First-principles data

Q: What does RPBE//rev-vdW-DF2 give for the reaction Ni(tmeda)Cl2* + AlCl3* → Ni(tmeda)Cl* + AlCl4* on Al-terminated Ni2Al3(10-11) (tmeda: tetramethylethylenediamine) (remark: this method puts whole depositions too far uphill)?
A: The ΔE_r (each adsorbed species calculated separately) is 0.11 eV.

Q: What does r2SCAN+rVV10//rev-vdW-DF2 give for the reaction Ir(EtCp)(cod)* → Ir(cyclo[C(CH2CH2)CHCHCHCH])(cod)* + H* on Ir(100) (cod: 1,5-cyclooctadiene) (remark: this method puts whole depositions too far uphill; an adsorbate's ring lies on the surface, and has nearly left its metal)?
A: The ΔE_r (each adsorbed species calculated separately) is -3.81 eV.

Q: What does rev-vdW-DF2 give for the surface step MoO2Cl2* + SiI3* → MoO2Cl* + SiClI3* at Si-terminated MoSi2(10-11) in its hexagonal phase (remark: this method puts whole depositions too far uphill; the surface itself rearranges; an adsorbate has partly split)?
A: The ΔE_r (each adsorbed species calculated separately) is 0.97 eV.

Task: estimate the optB88-vdW//rev-vdW-DF2 result for the surface reaction O2(ad) → 2 O(ad) on Ru(0001) with coadsorbed PF3 (2.9 nm⁻²) (supercell area of 1.02 nm²) (remark: not checked against measurements; an adsorbed state may be short-lived).
Answer: ΔE_r (each adsorbed species calculated separately) -3.74 eV

Q: What does optB88-vdW//rev-vdW-DF2 give for the reaction Cu(dmap)2* → Cu(dmap)* + dmap* on Al/Cu-terminated θ-CuAl2(101) (dmap: 1-dimethylamino-2-propoxide) (remark: this method puts whole depositions too far uphill; a bond is so stretched that an adsorbate may be little more than its pieces)?
A: The ΔE_r (each adsorbed species calculated separately) is -1.38 eV.

Task: estimate the r2SCAN+rVV10//rev-vdW-DF2 result for the reaction CH3C(O)2CHC(CH)O* + O* → CH3C(O)2CHC(C)O* + OH* on Rh(100) (remark: not checked against measurements).
Answer: ΔE_r (each adsorbed species calculated separately) -0.08 eV

Q: What does rev-vdW-DF2 on r2SCAN+rVV10 geometries give for the reaction Si-O + NH3 → Si-NH2 + H-O of one molecule with one Si-O bond in borosilicate glass with four B to 15 Si (modelled as Si30B8O72) (lowest found in a search over such bonds) (remark: the same calculation in r2SCAN+rVV10 missed its lab check on reaction energies; the glass is a bond-switching model)?
A: The reaction energy ΔE referenced to the isolated molecule and the bare glass, negative if favorable is -0.20 eV.

Task: estimate the ωB97M-V//r2SCAN+rVV10 result for the ligand transfer F* + HCOOH → HCOO* + HF, which hands HCOO to a top Al atom (originally bonded to 2 O and 2 F) on F-covered amorphous Al2O3 (7.2 F atoms/nm²) (1.11 nm² supercell) (remark: not checked against measurements; one patch of a glass that a learned potential made; the ligand ends on another atom; the surface is metastable, as it has a lower form).
Answer: ΔE_rxn (separated reactants → separated products) 0.01 eV